DFT results

| formula | system | functional | remark | result |
|---|---|---|---|---|
| reaction AlBr₂Cl* → AlBr₂* + Cl* on Al-terminated D023-ZrAl₃(110) | - | harmonic transition-state theory on RPBE//rev-vdW-DF2 | - | log10 of the forward rate coefficient in s⁻¹ at 200 °C 11.9; log10 of the forward rate coefficient in s⁻¹ at 300 °C 12.1; log10 of the forward rate coefficient in s⁻¹ at 400 °C 12.2; log10 of the reverse rate constant in s⁻¹ at 300 °C, per site at unit coverages 10.4; log10 of the reaction probability per gas-surface collision at 300 °C 0.0 |
| the reaction Co(Me-amd)* → Co* + Me-amd* on Co/Si-terminated CoSi2(110) | Me-amd: N,N'-dimethylacetamidinate | harmonic transition-state theory on RPBE//rev-vdW-DF2 | - | log10 of the forward rate coefficient in s⁻¹ at 200 °C 6.6; log10 of the forward rate coefficient in s⁻¹ at 300 °C 7.7; log10 of the forward rate coefficient in s⁻¹ at 400 °C 8.4; log10 of the reverse rate constant in s⁻¹ at 300 °C, per site at unit coverages 2.9 |
| Mo(C₆H₆)(CO)₃(a) → Mo(CO)₃(a) + C₆H₆(a) on Mo(110) precovered with 9.1 × 10¹⁴ CO/cm² | A = 1.75 nm² | harmonic transition-state theory on r2SCAN+rVV10//rev-vdW-DF2 | the same calculation in rev-vdW-DF2 missed its lab check on clean surfaces' barriers; only an estimate, as no saddle converged; may be too fast, as any rise to the separated fragments isn't counted | log10 of the forward rate coefficient in s⁻¹ at 200 °C -45.9; log10 of the forward rate coefficient in s⁻¹ at 300 °C -35.7; log10 of the forward rate coefficient in s⁻¹ at 400 °C -28.4; log10 of the probability of reaction per impinging gas molecule at 300 °C, provided the layer does not block it -10.4 |
| reaction Al(N(CH3)2)3* + Ni(tmeda)Cl2* → Al(N(CH3)2)3Cl* + Ni(tmeda)Cl* on Al-terminated Ni2Al3(10-11) | tmeda: tetramethylethylenediamine | harmonic transition-state theory on RPBE//rev-vdW-DF2 | only an estimate, as no saddle converged | log₁₀(k1/s⁻¹), forward step, per site with θ = 1 for each adsorbed reactant, T = 200 °C -41.9; log₁₀(k1/s⁻¹), forward step, per site with θ = 1 for each adsorbed reactant, T = 300 °C -32.6; log₁₀(k1/s⁻¹), forward step, per site with θ = 1 for each adsorbed reactant, T = 400 °C -26.1; log10 of the reverse rate constant in s⁻¹ at 300 °C, per site at unit coverages -29.6 |
| RhCl(CO)₂* → RhCl(CO)* + CO* on Rh(211) precovered with 3.7 Si atoms/nm² | A = 1.07 nm² | harmonic transition-state theory on r2SCAN+rVV10//rev-vdW-DF2 | the same calculation in rev-vdW-DF2 missed its lab check on clean surfaces' barriers; a bond is so stretched that an adsorbate may be little more than its pieces; a ligand is bound by another atom than usual; an adsorbed state may be short-lived; it may split as it lands; the slab's lower magnetic state isn't used; may be too fast, as any rise to the separated fragments isn't counted | log10 of the forward rate coefficient in s⁻¹ at 200 °C 11.9; log10 of the forward rate coefficient in s⁻¹ at 300 °C 12.0; log10 of the forward rate coefficient in s⁻¹ at 400 °C 12.1 |
| the reaction Ru(CH3C(CH2)CC(CH2)CH3)(dmpd)* → Ru(dmpd)* + CH3C(CH2)CC(CH2)CH3* on Ru(10-11) | dmpd: 2,4-dimethylpentadienyl | harmonic transition-state theory on RPBE//rev-vdW-DF2 | close to its periodic image, so may depend on the cell's size | log10 of the forward rate coefficient in s⁻¹ at 200 °C 9.0; log10 of the forward rate coefficient in s⁻¹ at 300 °C 9.8; log10 of the forward rate coefficient in s⁻¹ at 400 °C 10.4 |
| elementary step SiH₂I₂* → SiHI₂* + H* on the Si termination of NiSi₂(111) at 15.6 nm⁻² Ni precoverage | A = 1.15 nm² | harmonic transition-state theory on rev-vdW-DF2 | this method missed its lab check on clean surfaces' barriers; an adsorbed state may be short-lived; it may split as it lands | log10 of the forward rate coefficient in s⁻¹ at 200 °C 12.4; log10 of the forward rate coefficient in s⁻¹ at 300 °C 12.5; log10 of the forward rate coefficient in s⁻¹ at 400 °C 12.6 |
| reaction CH₂CHCH₂* → CH₂CCH₂* + H* on Ni-terminated δ-Ni₂Si(100) (axes b < a < c) precovered with 1.9 Cl per nm² | A = 1.05 nm² | harmonic transition-state theory on r2SCAN+rVV10//rev-vdW-DF2 | the same calculation in rev-vdW-DF2 missed its lab check on clean surfaces' barriers | log10 of the forward rate coefficient in s⁻¹ at 200 °C 0.9; log10 of the forward rate coefficient in s⁻¹ at 300 °C 3.0; log10 of the forward rate coefficient in s⁻¹ at 400 °C 4.5 |
| reaction Mo(N(CH3)2)4* → Mo(N(CH3)2)3* + N(CH3)2* on Si-terminated tetragonal MoSi2(112) | - | harmonic transition-state theory on r2SCAN+rVV10//rev-vdW-DF2 | the same calculation in rev-vdW-DF2 missed its lab check on barriers; the barrier may be far too high, as the path may not begin at the reactant's lowest pose; no saddle, as the path falls straight to the products; further bonds break past the saddle | log10 of the forward rate coefficient in s⁻¹ at 200 °C 9.6; log10 of the forward rate coefficient in s⁻¹ at 300 °C 10.2; log10 of the forward rate coefficient in s⁻¹ at 400 °C 10.6; log10 of the reverse rate constant in s⁻¹ at 300 °C, per site at unit coverages -14.4 |
| elementary step SiF₂I₂* + * → SiF₂I* + I* on Mo₅Si₃(110) with Si termination | - | harmonic transition-state theory on RPBE//rev-vdW-DF2 | the reactant is unbound in this method, so this means little | log10 of the forward rate coefficient in s⁻¹ at 200 °C 10.7; log10 of the forward rate coefficient in s⁻¹ at 300 °C 11.0; log10 of the forward rate coefficient in s⁻¹ at 400 °C 11.2 |
| reaction Al(CH3CH(CH2)CH3)3* → Al(CH3CH(CH2)CH3)2* + CH3CH(CH2)CH3* on Al-terminated θ-CuAl2(001) | - | harmonic transition-state theory on optB88-vdW//rev-vdW-DF2 | the same calculation in rev-vdW-DF2 missed its lab check on barriers; no saddle, as the path falls straight to the products | log10 of the forward rate coefficient in s⁻¹ at 200 °C 8.6; log10 of the forward rate coefficient in s⁻¹ at 300 °C 9.2; log10 of the forward rate coefficient in s⁻¹ at 400 °C 9.6; log10 of the reverse rate constant in s⁻¹ at 300 °C, per site at unit coverages 5.8 |
| surface step RuCl(CO)₃* + AlH₃Cl* → RuHCl(CO)₃* + AlH₂Cl* on the Al/Ru-terminated (110) face of RuAl | - | harmonic transition-state theory on optB88-vdW//rev-vdW-DF2 | the same calculation in rev-vdW-DF2 missed its lab check on barriers; further bonds break past the saddle | log₁₀(k1/s⁻¹), forward step, per site with θ = 1 for each adsorbed reactant, T = 200 °C 8.0; log₁₀(k1/s⁻¹), forward step, per site with θ = 1 for each adsorbed reactant, T = 300 °C 9.1; log₁₀(k1/s⁻¹), forward step, per site with θ = 1 for each adsorbed reactant, T = 400 °C 9.8; log10 of the reverse rate constant in s⁻¹ at 300 °C, per site at unit coverages 4.4 |
| dissociation of adsorbed cyclo[CCH(O)CH₂CH₂CCHCH₂CH₂] into cyclo[CCCH₂CH₂CCH(O)CH₂CH₂]* and H* on Ir(100) | - | harmonic transition-state theory on r2SCAN+rVV10//rev-vdW-DF2 | the same calculation in rev-vdW-DF2 missed its lab check on barriers | log10 of the forward rate coefficient in s⁻¹ at 200 °C 12.6; log10 of the forward rate coefficient in s⁻¹ at 300 °C 12.7; log10 of the forward rate coefficient in s⁻¹ at 400 °C 12.8; log10 of the reverse rate constant in s⁻¹ at 300 °C, per site at unit coverages 6.1 |
| reaction Hf(N(CH3)2)3Cp(NH)* → Hf(HN(CH3)2)(N(CH3)2)2CpN* on Hf/N-terminated HfN(100) | - | harmonic transition-state theory on optB88-vdW//rev-vdW-DF2 | the same calculation in rev-vdW-DF2 missed its lab check on barriers | log10 of the forward rate coefficient in s⁻¹ at 200 °C -15.1; log10 of the forward rate coefficient in s⁻¹ at 300 °C -9.9; log10 of the forward rate coefficient in s⁻¹ at 400 °C -6.3; log10 kb(300 °C) in s⁻¹, backward reaction -2.6 |
| Ta(CO)₂(ads) → Ta(CO)(ads) + CO(ads) on ε-TaN(101̄1) (N termination) | - | harmonic transition-state theory on optB88-vdW//rev-vdW-DF2 | the same calculation in rev-vdW-DF2 missed its lab check on barriers | log10 of the forward rate coefficient in s⁻¹ at 200 °C 4.1; log10 of the forward rate coefficient in s⁻¹ at 300 °C 5.7; log10 of the forward rate coefficient in s⁻¹ at 400 °C 6.9 |
| elementary step CH₃CCHCCH* + * → CH₂CCHCCH* + H* on NiAl(100) with Al termination | - | harmonic transition-state theory on RPBE//rev-vdW-DF2 | - | log10 of the forward rate coefficient in s⁻¹ at 200 °C 3.4; log10 of the forward rate coefficient in s⁻¹ at 300 °C 5.0; log10 of the forward rate coefficient in s⁻¹ at 400 °C 6.2; log10 of the reverse rate constant in s⁻¹ at 300 °C, per site at unit coverages 5.2 |
| reaction C6H6* → cyclo[CCHCHCHCHCH]* + H* on Si-terminated tetragonal WSi2(112) precovered with 14.5 Si per nm² | A = 1.24 nm² | harmonic transition-state theory on RPBE//rev-vdW-DF2 | the layer rearranges into a lower form than its reference; an adsorbed state may be short-lived; the search may have missed a lower arrangement of the layer; the reactant is unbound in this method, so this means little | log10 of the forward rate coefficient in s⁻¹ at 200 °C 6.1; log10 of the forward rate coefficient in s⁻¹ at 300 °C 7.4; log10 of the forward rate coefficient in s⁻¹ at 400 °C 8.3 |
| reaction Hf(cyclo[CCHCHCHCH])(N(CH3)2)3* → Hf(N(CH3)2)3* + cyclo[CCHCHCHCH]* on Si-terminated HfSi(210) (axes b < c < a) | - | harmonic transition-state theory on rev-vdW-DF2 | this method missed its lab check on barriers; an adsorbate's ring lies on the surface, and has nearly left its metal | log10 of the forward rate coefficient in s⁻¹ at 200 °C 2.2; log10 of the forward rate coefficient in s⁻¹ at 300 °C 3.8; log10 of the forward rate coefficient in s⁻¹ at 400 °C 5.0 |
| N(CH₃)₃* → CH₃N(CH₂)CH₃* + H* on η2-CuAl(001) (Al/Cu-terminated, axis convention b < c < a) | - | harmonic transition-state theory on optB88-vdW//rev-vdW-DF2 | the same calculation in rev-vdW-DF2 missed its lab check on barriers | log10 of the forward rate coefficient in s⁻¹ at 200 °C -2.1; log10 of the forward rate coefficient in s⁻¹ at 300 °C 0.5; log10 of the forward rate coefficient in s⁻¹ at 400 °C 2.3; log10 of the reverse rate constant in s⁻¹ at 300 °C, per site at unit coverages -1.6; log10 of the reaction probability per gas-surface collision at 300 °C -5.7 |
| SiH₃CH₃* → SiH₂CH₃* + H* on Ni/Si-terminated NiSi(111) with 1.3 iPr-amd per nm² | 1.54 nm² cell, iPr-amd: N,N'-diisopropylacetamidinate | harmonic transition-state theory on r2SCAN+rVV10//rev-vdW-DF2 | the same calculation in rev-vdW-DF2 missed its lab check on clean surfaces' barriers; an adsorbed state may be short-lived; only an estimate, as no saddle converged | log10 of the forward rate coefficient in s⁻¹ at 200 °C 11.5; log10 of the forward rate coefficient in s⁻¹ at 300 °C 11.5; log10 of the forward rate coefficient in s⁻¹ at 400 °C 11.5 |
| H₂* + Cl* → HCl* + H* on Ti₅Si₃ (0001), mixed Si–Ti terminated surface | - | harmonic transition-state theory on optB88-vdW//rev-vdW-DF2 | the same calculation in rev-vdW-DF2 missed its lab check on barriers; the program warned about an electronic state; only an estimate, as no saddle converged | log₁₀(k1/s⁻¹), forward step, per site with θ = 1 for each adsorbed reactant, T = 200 °C -3.5; log₁₀(k1/s⁻¹), forward step, per site with θ = 1 for each adsorbed reactant, T = 300 °C -0.7; log₁₀(k1/s⁻¹), forward step, per site with θ = 1 for each adsorbed reactant, T = 400 °C 1.3; log10 of the reverse rate constant in s⁻¹ at 300 °C, per site at unit coverages 10.9 |
| the reaction NbBr5* + H* → NbBr4* + HBr* on Si-terminated NbSi2(10-12) precovered with 9.8 H per nm² | 1.53 nm² cell | harmonic transition-state theory on r2SCAN+rVV10//rev-vdW-DF2 | the same calculation in rev-vdW-DF2 missed its lab check on clean surfaces' barriers; the surface itself rearranges; the layer rearranges into a higher form than its reference, and a lower one may exist; it may split as it lands; the barrier may be too high, as the path starts above the reactants' lowest state; the saddle has no imaginary mode on a rigid slab; may be too fast, as any rise to the separated fragments isn't counted | log₁₀(k1/s⁻¹), forward step, per site with θ = 1 for each adsorbed reactant, T = 200 °C -5.2; log₁₀(k1/s⁻¹), forward step, per site with θ = 1 for each adsorbed reactant, T = 300 °C -1.8; log₁₀(k1/s⁻¹), forward step, per site with θ = 1 for each adsorbed reactant, T = 400 °C 0.6 |
| the reaction CoCp2* + H* → Co(Cp)* + CpH* on Co(0001) | - | harmonic transition-state theory on rev-vdW-DF2 | this method missed its lab check on barriers; the path may rise further; a lower path, on which other bonds change too, may exist; an H atom lies under the surface at this top, so a lower path may exist; only an estimate, as no saddle converged | log₁₀(k1/s⁻¹), forward step, per site with θ = 1 for each adsorbed reactant, T = 200 °C -1.3; log₁₀(k1/s⁻¹), forward step, per site with θ = 1 for each adsorbed reactant, T = 300 °C 1.0; log₁₀(k1/s⁻¹), forward step, per site with θ = 1 for each adsorbed reactant, T = 400 °C 2.6; log10 of the reverse rate constant in s⁻¹ at 300 °C, per site at unit coverages -6.9 |
| the reaction CoCp2* → Co(Cp)* + (Cp)* on Co/Si-terminated CoSi(100) precovered with 14.1 Si per nm² | 1.56 nm² cell | harmonic transition-state theory on optB88-vdW//rev-vdW-DF2 | the same calculation in rev-vdW-DF2 missed its lab check on clean surfaces' barriers; DFT didn't follow the whole path; may be too fast, as any rise to the separated fragments isn't counted | log10 of the forward rate coefficient in s⁻¹ at 200 °C 0.1; log10 of the forward rate coefficient in s⁻¹ at 300 °C 2.4; log10 of the forward rate coefficient in s⁻¹ at 400 °C 3.9; log10 of the reaction probability per gas-surface collision at 300 °C -5.9 |
| the reaction cyclo[C(CHO)CHCHCHCH]* + O* → cyclo[C(CO)CHCHCHCH]* + OH* on Pt(111) | - | harmonic transition-state theory on RPBE//rev-vdW-DF2 | - | log₁₀(k1/s⁻¹), forward step, per site with θ = 1 for each adsorbed reactant, T = 200 °C 0.5; log₁₀(k1/s⁻¹), forward step, per site with θ = 1 for each adsorbed reactant, T = 300 °C 2.7; log₁₀(k1/s⁻¹), forward step, per site with θ = 1 for each adsorbed reactant, T = 400 °C 4.3; log10 of the reverse rate constant in s⁻¹ at 300 °C, per site at unit coverages -4.6 |